Simulation summary

Within self-consistent phonons (a learned potential corrected by r2SCAN, on DFT's structure as the potential relaxed it when warm), Nb15TcC16 (space group Im-3m) (temperature: 300) is found to have a lowest static phonon frequency in the supercell at room temperature (SCPH, r2SCAN-corrected potential) of 64 cm^-1, a SCPH static frequency of the lowest cell-doubling phonon at room temperature with an r2SCAN-corrected MLIP of 64 cm^-1, a static SCPH frequency of the lowest zone-center optical mode at room temperature using an r2SCAN-corrected MLIP of 75 cm^-1, a lattice anharmonicity σ for thermal plus zero-point displacements at room temperature by SCPH with an r2SCAN-corrected machine-learning force field of 0.26, a volume at room temperature from SCPH with an r2SCAN-corrected machine-learned potential of 11.28 Å^3/atom and a SCPH lattice vibrational free energy at room temperature (r2SCAN-corrected machine-learned force field) of 42.4 meV per atom.
Within self-consistent phonons (a learned potential corrected by r2SCAN, on DFT's structure as the potential relaxed it when warm), Ba12BeCa7Mo8O48Sr4 (space group Cm, No. 8) (temperature: 300) is found to have a lowest static phonon frequency in the supercell at room temperature (SCPH, r2SCAN-corrected potential) of -36 cm^-1, a SCPH static frequency of the lowest cell-doubling phonon at room temperature with an r2SCAN-corrected MLIP of -28 cm^-1, a static SCPH frequency of the lowest zone-center optical mode at room temperature using an r2SCAN-corrected MLIP of -36 cm^-1, a static ω of the lowest optical phonon at Γ (if polar, T = 300 K, SCPH, r²SCAN-corrected ML potential) of -36 cm^-1, a lattice anharmonicity σ for thermal plus zero-point displacements at room temperature by SCPH with an r2SCAN-corrected machine-learning force field of 0.27 and a volume at room temperature from SCPH with an r2SCAN-corrected machine-learned potential of 14.63 Å^3/atom.